{"formula": "NbSe2", "sg": "P63/mmc, No. 194", "case": "Zn substituting for Nb (site 1 of 2), 1 of 12 replaced", "xc": "rev-vdW-DF2", "density of states within about 0.4 eV of the Fermi energy [states/eV per atom]": 0.606}
{"formula": "Hg3CdSe2Te2 (11-20) surface", "sg": "R3m, No. 160", "case": "slab thickness = 11.2 Å", "xc": "r2SCAN", "electron affinity (EA) [eV]": 4.55}
{"formula": "breyite (CaSiO3)", "sg": "P-1, No. 2", "case": "Zr substituting for Ca (site 2 of 3), 1 of 6 replaced", "xc": "r2SCAN", "unit-cell edge length a [Å]": 6.723, "b-axis lattice constant [Å]": 6.693, "length of lattice vector c [Å]": 9.356, "volume change per atom [%]": 0.013}
{"formula": "Tl9Pd13", "sg": "P-3m1, No. 164", "case": "neutral Pd vacancy defect (site 1 of 4), 44-atom cell, Tl-rich growth conditions", "xc": "r2SCAN", "defect formation energy [eV]": 0.63}
{"formula": "TaTi4C4", "sg": "I4/m, No. 87", "case": "neutral H interstitial, 36-atom cell, μi = μi(pure element)", "xc": "OFR2", "remark": "doubtful: it includes the strain energy of another functional's geometry", "defect formation energy [eV]": -0.64}
{"formula": "FeBiLa2O6", "sg": "R3, No. 146", "case": "neutral Cu interstitial, 30 atoms per supercell", "xc": "DD-RSH-CAM", "calculated largest gap near EF [eV]": 2.968, "calculated HOMO-LUMO gap [eV]": 2.968, "total magnetic moment per cell [μB]": 14, "maximum spin magnetic moment on a single atom [μB]": 4.380}
{"formula": "Al2GaInScN5", "sg": "C2221, No. 20", "xc": "revM06", "calculated band-gap energy [eV]": 5.30}
{"formula": "NiFeMn2 (100) surface", "sg": "I-4m2, No. 119", "case": "slab thickness = 7.0 Å", "xc": "SOGGA", "remark": "doubtful", "net spin moment [Bohr magnetons per atom]": 1.35}